cubic Ti$_{3}$Zn$_{2}$N (P4$_{1}$32, cubic), neutral H in an interstitial position, 24-atom cell / DFT (PBEsol) / density of states within about 0.4 eV of the Fermi energy 0.824 states/eV per atom
monoclinic Mg$_{5}$Au$_{6}$Ga (C2/m, monoclinic), neutral Ga on the Mg site (next to 8 Au), 24-atom cell / hybrid DFT (HSE06) (remark: doubtful) / density of states within about 0.4 eV of the Fermi energy 0.262 states/eV per atom
MgRuRhSi (F-43m), Sn substituting for Si, 1 in 8 / HISS / density of states within about 0.4 eV of the Fermi energy 0.203 states/eV per atom
rhombohedral In$_{3}$Te$_{4}$ (R-3m, rhombohedral), As dopant on an In site (site 1 of 2), 1 in 12 / hybrid DFT (HSE06) / density of states within about 0.4 eV of the Fermi energy 0.240 states/eV per atom
tetragonal NbMoPt$_{14}$ (P4/mmm, tetragonal), neutral Pt vacancy defect (site 3 of 5), 32-atom cell / hybrid DFT (HSE06) / density of states within about 0.4 eV of the Fermi energy 0.717 states/eV per atom
tetragonal Y$_{2}$Pt$_{4}$CuGe$_{3}$ (P-4m2, tetragonal), neutral Pt self-interstitial, 30-atom cell / DFT (PBEsol) / density of states within about 0.4 eV of the Fermi energy 0.430 states/eV per atom
monoclinic Sc$_{5}$AsTe$_{5}$ (C2/m, monoclinic), Lu dopant on a Sc site (site 3 of 3), 1 in 20 / WC / density of states within about 0.4 eV of the Fermi energy 0.397 states/eV per atom
tetragonal MgTi$_{2}$Sn (P4/mmm, tetragonal), In dopant on a Mg site, 1 in 8 / WC / density of states within about 0.4 eV of the Fermi energy 1.017 states/eV per atom
Nb8Ir (Fmmm), neutral Nb-on-Ir antisite, 36-atom cell / hybrid DFT (HSE06) / density of states within about 0.4 eV of the Fermi energy 0.850 states/eV per atom
trigonal WMoSi$_{4}$C$_{6}$ (P3m1, trigonal) / BEEF-vdW / density of states within about 0.4 eV of the Fermi energy 0.320 states/eV per atom
tetragonal VPd$_{6}$In (P4/mmm, tetragonal), Ti dopant on a vanadium site, 1 in 4 / DFT (PBEsol) / density of states within about 0.4 eV of the Fermi energy 0.657 states/eV per atom / net μ$_{spin}$ per cell 0.000 μ_B / largest local spin magnetic moment μ$_{spin}$ 0.001 μ_B
cubic CePt$_{4}$In (F-43m, cubic) / hybrid DFT (HSE06) / density of states within about 0.4 eV of the Fermi energy 0.535 states/eV per atom
tetragonal TiCoAl (I4mm, tetragonal), Zr dopant on a Ti site, 1 in 9 / HISS / density of states within about 0.4 eV of the Fermi energy 0.548 states/eV per atom
hexagonal Co$_{2}$Al$_{5}$ (P6$_{3}$/mmc, hexagonal), Ga dopant on an Al site (next to 10 Al and 3 Co), 1 in 20 / DFT (PBEsol) / density of states within about 0.4 eV of the Fermi energy 0.284 states/eV per atom
tetragonal TaW$_{8}$ (I4/mmm, tetragonal), neutral Ta on the W site (next to 8 W), 27-atom cell / DFT (r2SCAN) (remark: doubtful) / density of states within about 0.4 eV of the Fermi energy 0.398 states/eV per atom
CoAl5 (I4/mcm) / AM05 / density of states within about 0.4 eV of the Fermi energy 0.328 states/eV per atom
monoclinic SrZn$_{3}$ (C2/m, monoclinic) / DFT (PBEsol) (remark: doubtful: it relaxed to a cell whose proportions differ from the given one's by over 8%) / density of states within about 0.4 eV of the Fermi energy 0.482 states/eV per atom
monoclinic Ru$_{5}$Pt$_{7}$ (Cm, monoclinic) / hybrid DFT (HSE06) / density of states within about 0.4 eV of the Fermi energy 0.724 states/eV per atom
trigonal Ni$_{5}$Cu$_{3}$In$_{4}$ (P3m1, trigonal), Pd dopant on a Cu site (next to 5 In and 9 Ni), 1 in 9 / DFT (PBEsol) / density of states within about 0.4 eV of the Fermi energy 0.571 states/eV per atom
AuIn2 (Fm-3m), V substituting for Au, 1 in 8 / DFT-LDA / density of states within about 0.4 eV of the Fermi energy 0.451 states/eV per atom / spin polarization near E$_{F}$ 3.72 % / net μ$_{spin}$ per cell 2.192 μ_B / largest local spin magnetic moment μ$_{spin}$ 1.804 μ_B
cubic manganese aluminum (Pm-3m, cubic), Be dopant on a Mn site, 25% Be / vdW-DF-cx / density of states within about 0.4 eV of the Fermi energy 0.854 states/eV per atom / spin polarization near E$_{F}$ -54.67 % / net μ$_{spin}$ per cell 4.217 μ_B / largest local spin magnetic moment μ$_{spin}$ 1.430 μ_B
Zn7Al (P-6m2), Hg substituting for Zn (site 3 of 3), 1 in 21 / DFT-LDA / density of states within about 0.4 eV of the Fermi energy 0.213 states/eV per atom
cubic nickel diantimonide (Pa-3, cubic) / DFT (r2SCAN) / density of states within about 0.4 eV of the Fermi energy 0.327 states/eV per atom
cubic Ni$_{12}$Zn$_{3}$Ge (Im-3m, cubic) / DFT (PBEsol) / density of states within about 0.4 eV of the Fermi energy 1.143 states/eV per atom / spin polarization near E$_{F}$ -32.42 % / largest local spin magnetic moment μ$_{spin}$ 0.355 μ_B / formation energy referenced to the Pm-3m phases of Ni$_{3}$Ge and Ni$_{3}$Zn 2.651 meV atom⁻¹
MgRh2 (Fd-3m), Ba substituting for Mg, 1 in 8 / MS0 / density of states within about 0.4 eV of the Fermi energy 0.835 states/eV per atom
Nb5Si3 (Fmmm), Bi substituting for Si (site 3 of 3), 1 in 12 / hybrid DFT (HSE06) / density of states within about 0.4 eV of the Fermi energy 0.357 states/eV per atom
tetragonal Sc$_{2}$Pt$_{9}$Bi (P4/mmm, tetragonal), Co dopant on a Pt site (site 3 of 4), 1 in 18 / DFT (r2SCAN) / density of states within about 0.4 eV of the Fermi energy 0.429 states/eV per atom / spin polarization near E$_{F}$ -11.07 % / net μ$_{spin}$ per cell 2.618 μ_B / largest local spin magnetic moment μ$_{spin}$ 2.079 μ_B
monoclinic Sr$_{3}$Pt$_{4}$Zn$_{4}$ (C2/m, monoclinic), In dopant on a Zn site (4-fold site), 1 in 12 / DFT (r2SCAN) / density of states within about 0.4 eV of the Fermi energy 0.351 states/eV per atom
tetragonal Ba$_{2}$IrO$_{4}$ (I4/mmm, tetragonal), In dopant on an Ir site, 1 in 5 / DFT-LDA / density of states within about 0.4 eV of the Fermi energy 0.423 states/eV per atom
monoclinic Ti$_{5}$V$_{3}$C$_{2}$N$_{2}$ (Cm, monoclinic), O dopant on a C site (next to 3 Ti and 3 V), 1 in 4 / DFT (PBEsol) / density of states within about 0.4 eV of the Fermi energy 0.636 states/eV per atom
orthorhombic La$_{2}$SnSe$_{5}$ (Pbam, orthorhombic) / DFT-LDA / density of states within about 0.4 eV of the Fermi energy 0.183 states/eV per atom
Cu4ZnCdAl2Te8 (Amm2) / MN12-SX / density of states within about 0.4 eV of the Fermi energy 0.352 states/eV per atom